First-principles data

- oxygen vacancy with incorporated nitrogen near the interface between amorphous SiO<sub>2</sub> and the amorphous InGaZnO<sub>4</sub> beneath it, a-InGaZnO<sub>4</sub> side of interface 1, d = 0.8 Å: r²SCAN (remark: one site in one model; one charge is only metastable; the glass itself may hold the carrier; includes a wider rearrangement of the stack; an unsure charge correction; the same calculation in HSE06 missed its lab check) +5/+4 trap level above the valence band edge of amorphous InGaZnO<sub>4</sub> 2.01 eV
- interstitial O near the interface of amorphous Al2O3 on amorphous InGaZnO4, 5.0 Å into the amorphous Al2O3 from interface 2, bonded to 1 O at charge +2, bonded to 3 Al at charge -2: HSE06 (remark: one site in one model; a metastable level; the glass itself may hold the carrier; its depth differs with its charge; this method missed its lab check) +1/0 trap level above the valence band edge of amorphous InGaZnO<sub>4</sub> 0.88 eV, (+1/0) charge transition level below the CBM of amorphous InGaZnO<sub>4</sub> 1.74 eV, +1/0 trap level above the valence band edge of amorphous Al<sub>2</sub>O<sub>3</sub> 0.58 eV, (+1/0) charge transition level below the CBM of amorphous Al<sub>2</sub>O<sub>3</sub> 4.86 eV